Computed values

Within r2SCAN+rVV10, RbYZnSe3 (Cmcm) is found to have an E above hull of 0.0 meV/atom, an atomisation energy per atom of 4.14 eV atom⁻¹ and a ρ of 4.71 g cm⁻³.
FeB4 (Immm) was studied in r²SCAN, where its absorptive part of the interband relative permittivity at 3 eV equals 15 and its absorptive part of the interband relative permittivity at 5 eV equals 15.
Within r2SCAN+rVV10, K6MnS4 (P6_3mc) is found to have an average Bader volume of K of 22.1 Å^3, an average Bader volume of Mn of 13.9 Å^3 and an average Bader volume of S of 39.7 Å^3.
Within r²SCAN, RhGeSb (P21/c) is found to have an average Bader volume of Rh of 18.7 Å^3, an average Bader volume of Ge of 17.5 Å^3 and an average Bader volume of Sb of 23.5 Å^3.
Within r2SCAN shifted to the HSE06 gap, CuNb(PO4)2 (P2_1/m) is found to have a zero-frequency electronic refractive index of 2.38, an ε_inf of 5.68, a n(589 nm) of 1.78, a zero-frequency electronic birefringence Δn(0) of 0.579, a Δn(589 nm) of 0.204 and a direct-transition absorption onset at α = 1 × 10⁴ cm⁻¹ of 1.30 eV.
C18H26N2O20Yb2 (P-1) was studied in r2SCAN+rVV10, where its atomic volume equals 9.6 Å3/atom.
Within r²SCAN, YSc2Rh3 (P4/mmm) is found to have a volume-specific absorption cross-section σ_abs/V of a small sphere in H₂O (400–700 nm) of 23 μm²/μm³ and a volume-specific absorption cross-section σ_abs/V of a small sphere in H₂O (700–1350 nm) of 6.0 μm²/μm³.
Hf2Mo3Si (P6_3/mmc) was studied in r²SCAN, where its mean net atomic charge of Hf from Bader analysis equals 1.35 e, its mean net atomic charge of Mo from Bader analysis equals -0.58 e and its mean net atomic charge of Si from Bader analysis equals -0.97 e.